rev-vdW-DF2 gives selenium incorporated on the tellurium sublattice (SeTe) (next to 3 Mo) in hexagonal MoTe4W [P-6m2] (sublattice concentration 1/16) a ΔE_sub of -0.55 eV. PBEsol gives the monoclinic AlGa3N2P2(010) surface [Cm] (d_slab = 3.5 Å) a theoretical lowest direct bandgap of 2.673 eV. r²SCAN+D3(BJ) gives the zinc-blende CSn(110) surface (H-passivated thin film, t = 9.0 Å) an EA of 2.71 eV. PBE predicts that the orthorhombic O5Ta2(010) surface [Cmmm] (d_slab = 13.1 Å) has a surface energy of 0.59 J/m2.